First-principles data

At the DFT-r2SCAN level, Rh (space group Fm-3m) (in biaxial tension in (110), equal strains in the plane, free along its normal) (remark: run without spin, though a magnetic state lies lower at the highest stress; past the first instability in r2SCAN) shows an average biaxial true stress at 10% equibiaxial strain of 34.4 GPa, an average biaxial true stress at 12% equibiaxial strain of 36.4 GPa, an average biaxial true stress at 14% equibiaxial strain of 37.2 GPa, an average biaxial true stress at 16% equibiaxial strain of 36.7 GPa and an average biaxial true stress at 18% equibiaxial strain of 35.2 GPa.
At the DFT-r2SCAN level, interstitial H in amorphous InGaZnO4 of low density (4.75 g/cm³) (168-atom sample no. 7) (remark: a learned potential made the glass; the activation energy is too high, to judge by measurements) shows a long-range E_m from the lowest-energy site in the +1 charge state of 1.61 eV.
According to r2SCAN+rVV10//rev-vdW-DF2, the reaction Mo(CH3C(CH2)(CH3)N)((CH3)3CN)(N(CH3)2)2* → Mo((CH3)3CN)(N(CH3)2)2* + CH3C(CH2)(CH3)N* on Si-terminated hexagonal MoSi2(10-11) (remark: the same calculation in rev-vdW-DF2 missed its lab check; the saddle has no imaginary mode on a rigid slab; the barrier may be too low, as DFT didn't follow the whole path) has an energy barrier for the surface reaction from the adsorbed initial state of 1.17 eV.
At the transition-state theory on optB88-vdW//r2SCAN+rVV10 level, trichloro(cyclopentadienyl)hafnium adsorbed on a full inhibitor layer of acetic acid (bound by AcOH + NH2* → C2H3O2* + NH3; 4.3 per nm²) on a-Si3N4 with an areal density of 4.3 per nm² for NH2 and 4.3 per nm² for NH (supercell area 1.16 nm², p_gas = 10 Pa) (remark: not checked against measurements; one patch of a glass that a learned potential made; the slab has a lower form; with estimated vibrations) shows a log10 of the equilibrium fractional coverage of the molecular (non-dissociated) precursor state at 250 °C, ignoring its reactions of -6.8.
At the transition-state theory on rev-vdW-DF2//r2SCAN+rVV10 level, the reaction Hacac → C5H7O2* + H* (by C-H scission, with the H going to the surface's N; Hacac = acetylacetone (enol)) on bare TiN(100) (1.16 nm² cell, gas at 10 Pa) (remark: this method missed its lab check on sticking probabilities; with estimated vibrations) shows a log10(k/s⁻¹) from the adsorbed state at 250 °C of 2.7.
According to r2SCAN+rVV10, one CO molecule in C96H54 model of a-C:H at 36 at% H (at rest in the deepest energy well of a single cell, centered 2.3 Å from the closest atom of the undisturbed matrix, with a closest contact of 2.38 Å between O and H) (remark: the glass is a bond-switching model; for the intact gas, which may also react with the glass) has a highest harmonic normal-mode frequency of the gas species with the glass network fixed of 2130 1/cm, a 2nd highest harmonic frequency of the guest (host atoms fixed) of 190 1/cm, a guest harm. vib. freq. (3rd highest, glass fixed) of 180 1/cm, a 4th highest harmonic frequency of the guest (host atoms fixed) of 150 1/cm, a 5th highest harmonic frequency of the guest (host atoms fixed) of 120 1/cm and a 6th highest harmonic frequency of the guest (host atoms fixed) of 70 1/cm.
According to RPBE at r2SCAN's lattice, a vacancy–carbon defect pair (Vac_{Si}–C_{Si}) in alpha-quartz O2Si (space group P3221) (charge 0, C1 symmetry, local vibrational mode: the 2nd highest of 5, in a phonon gap) (remark: its lab check passed, but had no case like this; may depend on the cell's size and k-points) has a harmonic frequency of 931 1/cm.
According to transition-state theory on ωB97M-V//r2SCAN+rVV10, the reaction OH* + BuPO3H2 → O2P(OH)Bu* + H2O (BuPO3H2 = butylphosphonic acid) on a-HfO2 with an OH site density of 6.7 sites/nm² (supercell area 1.19 nm², p_gas = 10 Pa) (remark: r2SCAN+rVV10 missed its lab check on sticking probabilities; a higher saddle may lie on the way; a lower path may exist; one patch of a glass that a learned potential made; with estimated vibrations) has a log10 of net reaction events per site per second at 150 °C, disregarding competing reactions of 4.3, a log10 of net reaction events per site per second at 250 °C, disregarding competing reactions of 4.3, a log10 of net reaction events per site per second at 350 °C, disregarding competing reactions of 4.3 and a log10 of net reaction events per site per second at 450 °C, disregarding competing reactions of 4.2.
According to harmonic transition-state theory on r2SCAN+rVV10//rev-vdW-DF2, the surface reaction CH3CC_ads → CH2CC_ads + H_ads on single-crystal Ru(0001) (remark: the same calculation in rev-vdW-DF2 missed its lab check on barriers) has a lg(k_fwd/s⁻¹) at 200 °C of 6.6, a lg(k_fwd/s⁻¹) at 300 °C of 7.7, a lg(k_fwd/s⁻¹) at 400 °C of 8.5 and a base-10 logarithm of the per-site reverse rate constant in s⁻¹ at 300 °C and unit coverages of 7.6.
According to r2SCAN+rVV10, wurtzite-structure GaN containing 33.3 at.% calcium and 16.7 at.% niobium relative to total cations (zero external stress, random alloy modelled by one Ga24Ca16Nb8N48 SQS, no domain walls) (remark: this method missed its lab check; uncertain, as one strain is very soft) has a d31 of -8.8 pm/V and a d15 of -6.9 pm/V.
At the rev-vdW-DF2//r2SCAN+rVV10 level, the reaction EtSH → SEt* + H* (dissociative adsorption) on unpassivated W(110) surface (1.13 nm² slab cell) (remark: r2SCAN+rVV10 missed its lab check on barriers) shows an activation energy from the adsorbed state of 0.22 eV, an energy of the transition state above the separated reactants of -1.53 eV and a reverse activation energy of 1.73 eV.
At the r2SCAN with semicore states level, an O atom (bonded to 4 Zn at 1.94 to 2.03 Å) in amorphous In-Ga-Zn oxide (In:Ga:Zn = 5:1:3) (defect-free, quenched sample 3) (remark: such values missed their lab check; a learned potential made the glass) shows a C_Q (e²qQ/h) of ¹⁷O of 3.19 MHz.
At the ωB97M-V//ωB97X-D3(BJ) level, the gas-phase dissociative ionization e⁻ + RhCp(C4H6) → RhCp⁺ + 1,3-C4H6 + 2 e⁻ (ligand: butadiene) (remark: not checked against measurements) shows a thermochemical threshold E_th(0 K) of 9.62 eV.
According to r2SCAN+rVV10, HfO2 (Pca2₁) doped with Te at 12.5% of the cation sublattice (stress-free, Hf28Te4O64 SQS supercell, one configuration) (remark: not checked against measurements) has a lattice constant a of 5.289 Å, a b-axis lattice parameter of 5.051 Å and a lattice constant c of 5.058 Å.
According to r2SCAN+rVV10, polar orthorhombic (Pca21) ZrO2 with Sc on 6.25% of the cation sites and compensating vacancies on 1.56% of the O sites ((001) film at -3% biaxial strain, one quasi-random Zr30Sc2O63 cell, single domain, axis 1 the long one and 3 along the polarization as counted from fluorite) (remark: not checked against measurements) has a 31 component of the piezoelectric stress tensor e of -0.23 C/m², a 32 component of the piezoelectric stress tensor e of -2.10 C/m², a 15 component of the piezoelectric stress tensor e of 0.07 C/m² and a 24 component of the piezoelectric stress tensor e of 0.93 C/m².
At the DFT-PBEsol level, the band of the Si-H stretch of SiH bonded to three Si (12 modes per cell) on Si(110), with one H on each top Si atom (1.3 nm² cell) shows a harmonic vibrational frequency (intensity-weighted average) of 2081 1/cm.
According to HSE06 on r2SCAN+rVV10 geometries, an unsupported (-101) nanosheet comprising 8 cationic layers of m-Hf0.5Zr0.5O2 (P21/c) (ordered in alternate Hf and Zr planes, both in-plane lattice constants strained by -3%, zero adsorbate coverage) (remark: not checked against measurements) has a surface energy (mean of both faces, relative to the equally strained crystal) of 1.33 J m-2, a formation energy from unstrained monoclinic (P21/c) bulk of 399.5 meV per cation, a ΔE_bulk of the parent crystal at the same strain vs. the strain-free m-phase (P21/c) of 58.5 meV per cation and an absolute value of the vacuum-level discontinuity across the film of 0.00 eV.
At the transition-state theory on rev-vdW-DF2//r2SCAN+rVV10 level, the reaction MoCl5 → MoCl4* + Cl* at a full inhibitor layer of CF3COOH (bound by CF3COOH → C2OF3* + O* + ½ H2; 3.9 per nm²) on clean (110) facet of Mo (supercell area 1.54 nm², p_gas = 10 Pa) (remark: not checked against measurements; a product has no bond to the surface, and might desorb; from a constrained structure, not a true saddle; the inhibitors move aside, over an unknown barrier; with estimated vibrations) shows a log10 k_r (reverse reaction, k_r in s⁻¹) at 400 °C of 5.3.
According to r2SCAN+rVV10, (In, Ta)-codoped t-HfO2 (P42/nmc) with dopants on 6.25% and 6.25% of cation sites, respectively (stress-free, Hf28In2Ta2O64 SQS supercell, one configuration) (remark: not checked against measurements; the tetragonal cell is distorted, and is tetragonal only on average) has a bulk modulus (Voigt–Reuss–Hill average) of 201 GPa and a Hill average of the shear modulus, μ_H of 43 GPa.
According to rev-vdW-DF2, the reaction I2* → 2 I* on Ni-terminated δ-Ni2Si(100) (axes b < a < c) (remark: this method missed its lab check; the saddle is mainly another motion than the bond's breaking; a reactant or product has no intact minimum) has a transition-state energy referenced to the vapor-phase reactant of -1.40 eV.
According to DFT (LDA), polar orthorhombic (Pca21) HfO2 with Ce on 12.5% of the cation sites, with the dopants filling adjacent cation planes in turn, normal to the polar phase's a axis (stress-free, Hf28Ce4O64 cell) has a lattice constant a of 5.223 Å, a b-axis lattice parameter of 5.034 Å and a lattice constant c of 5.047 Å.
At the DD-r2SCAN level, a hydrogen–oxygen defect pair (H_{i}–O_{As}) in zinc-blende AlAs (space group F-43m) (ground-state configuration in each charge state) (remark: not checked against measurements) shows a P_min (q = 0), lowest principal value of the elastic dipole tensor P_ij (P > 0 for expansion) of -17.4 eV, an intermediate eigenvalue of the elastic dipole tensor in charge state 0 (positive for lattice expansion) of -14.2 eV and an elastic dipole tensor, max. principal value (q = 0, > 0 for expansion) of 0.2 eV.
At the r2SCAN+rVV10 level, wurtzite GaN doped with 29.2% Sc on the cation sites (stress-free, Ga34Sc14N48 SQS supercell, one configuration) (remark: this method missed its lab check) shows an ε∞ (E ⊥ c) of 5.71 and an ε_zz^∞ (z ∥ c) of 5.86.
At the DFT-r2SCAN level, an In atom (bonded to 5 O; 3.85 Å from the defect) at an O vacancy (charge 0; the missing O was bonded to 3 In and 1 Zn; nearest metals Zn at 1.7 Å, In at 2.1 Å, In at 2.1 Å, In at 2.6 Å and In at 3.5 Å) in amorphous In-Ga-Zn oxide (In:Ga:Zn = 2:1:1) (remark: not checked against measurements; a learned potential made the glass; with the core hole its sign may differ) shows an In 1s BE shift (initial state only) vs. mean In BE of the defect-free film of 0.04 eV and an initial-state In 1s core-level shift (CLS) from the same atom's binding energy in the pristine structure of -0.03 eV.